[r²SCAN] zinc-blende BAs, Si–As defect pair (Si_B–As_B): E_bind for (As_B–Si_B)^3+ from As_B^2+ + Si_B^+ (isolated defects minus complex) = -0.88 eV, E_bind for (As_B–Si_B)^2+ from As_B^+ + Si_B^+ (isolated defects minus complex) = -0.48 eV, E_bind for (As_B–Si_B)^+ from As_B^0 + Si_B^+ (isolated defects minus complex) = -0.09 eV
[PBE0] α-quartz SiO2, Ge–Ge defect pair (Ge_Si–Ge_Si) (remark: Ge_Si–Ge_Si(-2) has rearranged away from the named sites; some electrons of Ge_Si–Ge_Si(-2) may be the host's own; the host may rearrange around Ge_Si–Ge_Si(-2)): E_bind for (Ge_Si–Ge_Si)^2- from Ge_Si^- + Ge_Si^- (isolated defects minus complex) = 0.40 eV
[PBE0] hexagonal La2O3 (space group P-3m1), H–Hf defect pair (H_i–Hf_La) (remark: a level of Hf_La–H_i(-2) may be missing): E_bind for (Hf_La–H_i)^2- from Hf_La^- + H_i^- (isolated defects minus complex) = -0.03 eV
[r²SCAN] ZnO, H–In defect pair (H_i–In_Zn): E_bind for (In_Zn–H_i)^2+ from In_Zn^+ + H_i^+ (isolated defects minus complex) = -0.52 eV